Simulation summary

[harmonic transition-state theory on optB88-vdW//rev-vdW-DF2] CH₂OH* → HCHO* + H* step on the Al-terminated γ-TiAl(110) slab (remark: the same calculation in rev-vdW-DF2 missed its lab check on barriers): log10(kf/s⁻¹) at 200 °C = 8.9, log10(kf/s⁻¹) at 300 °C = 9.6, log10(kf/s⁻¹) at 400 °C = 10.0, log10(k_rev/s⁻¹) at 300 °C, per site at unit coverages = -3.9
[r2SCAN ΔSCF on r2SCAN+rVV10 geometries] bare Mo(110), C atom (bonded to H, 2 C and Mg; one of 2 alike) of intact adsorbed MgCp2, coverage 0.89 per nm² (remark: not checked against measurements; partly dissociated, with a bond stretched by over 18%): core-level C 1s binding-energy shift (relative to C bonded to H, 2 C and Mg in gaseous MgCp2, after adding the adsorbate-free surface's work function) = -1.10 eV, initial-state part of the C 1s shift (relative to C bonded to H, 2 C and Mg in gaseous MgCp2, after adding the adsorbate-free surface's work function) = 1.40 eV, final-state (screening) part of the C 1s shift (relative to C bonded to H, 2 C and Mg in gaseous MgCp2, after adding the adsorbate-free surface's work function) = -2.50 eV
[harmonic transition-state theory on r2SCAN+rVV10//rev-vdW-DF2] the reaction TiBr4* → TiBr3* + Br* on Si-terminated TiSi(210) (axes b < c < a) (remark: the same calculation in rev-vdW-DF2 missed its lab check on barriers): log10(kf/s⁻¹) at 200 °C = 12.0, log10(kf/s⁻¹) at 300 °C = 12.1, log10(kf/s⁻¹) at 400 °C = 12.2, log10(k_rev/s⁻¹) at 300 °C, per site at unit coverages = 8.6, log₁₀ of the surface reaction probability per collision from the gas phase at 300 °C = 0.0
[B3LYP-D4/C-PCM] second intermediate in the aqueous cleavage of the Si-O bond of Si(OH)2F-OH by HF, 3 further explicit waters, etchant at 1 mol/L, associative path; at this point: adduct: distance between the central Si and the leaving O = 1.845 Å
[r2SCAN] Cu (space group Fm-3m), under a constant hydrostatic tension of 2 GPa, in shear on (111) along [11-2], other stresses relaxed, stress and strain counted from the hydrostatic state: true stress in shear at 13.1% strain = 2.27 GPa, true stress in shear at 14% strain = 2.27 GPa, true stress in shear at 15.8% strain = 2.22 GPa, true stress in shear at 17.5% strain = 2.12 GPa
[scalar-relativistic r2SCAN] isolated neutral Ne–Tc atom pair, lowest-energy electronic solution found: energy spacing of the two most stable electronic configurations identified at an interatomic distance of 0.9 Å = 0.78 eV, energy spacing of the two most stable electronic configurations identified at an interatomic distance of 1 Å = 0.81 eV, energy spacing of the two most stable electronic configurations identified at an interatomic distance of 1.1 Å = 0.37 eV, energy spacing of the two most stable electronic configurations identified at an interatomic distance of 1.2 Å = 0.71 eV, energy spacing of the two most stable electronic configurations identified at an interatomic distance of 1.3 Å = 0.85 eV, energy spacing of the two most stable electronic configurations identified at an interatomic distance of 1.4 Å = 0.79 eV
[CCSD(T)//ωB97X-D3(BJ)] gaseous SiH2=NH, name: silanimine: IE_v = 9.98 eV, adiabatic ionization energy (AIE) = 9.24 eV, adiabatic electron affinity = 0.39 eV
[RPBE on r2SCAN geometries] NiSi (space group Pnma, No. 62), Mg dissolved, element-rich limits at μi = μi(pure element) or where a vacancy formation energy reaches zero, other compounds neglected (remark: the same calculation in r2SCAN missed its lab check; this route is in doubt): equilibrium activation energy for diffusion by the Si vacancy mechanism, relative to its most stable site (Ni-rich limit) = 1.93 eV, equilibrium activation energy Q for diffusion via Si vacancies in the Si-rich limit, measured from its lowest-energy site = 2.85 eV
[HSE06 ΔSCF on r2SCAN+rVV10 geometries] amorphous Al2O3 with 7.2 OH per nm², surface O atom (bonded to 2 Al; accepting an H bond from N; 2.4 Å below the adsorbate-free surface's top heavy atom) beside reacted W(NtBu)2(NMe2)2 (turned into C12H31N4W (with H from the slab, on O)), coverage 0.45 per nm² (remark: its lab check passed, but had no case like this; one small patch, and a learned potential made the glass; the surface is metastable, as it has a lower form; other products may be lower): O 1s core-electron binding energy (CEBE) from the adsorbate-free substrate's vacuum level on a scale anchored to one measured line = 535.31 eV, O 1s binding energy shift relative to the substrate peak = -0.68 eV
[r2SCAN+rVV10] AlN(10-10), with one F on each top Al and one H on each top N, after adsorbing 6.5 HF per nm², 0.93 nm² supercell (remark: a rebuilt layer, which a real surface needn't reach): E_VBM − E_vac for the upper half of the slab = -7.11 eV, CBM of the slab's upper half vs. vacuum = -2.56 eV
[r2SCAN] amorphous InGaZnO4, O atom (bonded to 3 In; 3.67 Å from the defect) at an O vacancy holding two H (charge +2; as one H on metal and a hydroxyl; the missing O was bonded to 2 In, 1 Ga and 1 Zn; nearest metals Ga at 2.0 Å, In at 2.2 Å, Zn at 2.5 Å, In at 2.5 Å and Zn at 3.2 Å) (remark: not checked against measurements; a learned potential made the glass; without the cell's charged background, about 0.2 eV higher per unit of positive charge; with the core hole its sign may differ): O 1s XPS binding energy shift (initial-state approximation) referenced to the mean of all O sites in the defect-free film = -0.19 eV, initial-state O 1s core-level binding energy shift relative to the same atom in the defect-free structure = 0.12 eV
[TASK] near-interface Si_Zn plus H in an a-Al₂O₃/a-InGaZn₄O₇ stack, 2.6 angstroms inside the InGaZn₄O₇ (amorphous) from interface 1 (remark: one site in one model; the glass itself may hold the carrier; includes a wider rearrangement of the stack; the same calculation in HSE06 missed its lab check): thermodynamic transition level ε(+3/+1) relative to the valence band maximum of amorphous InGaZn₄O₇ = 2.05 eV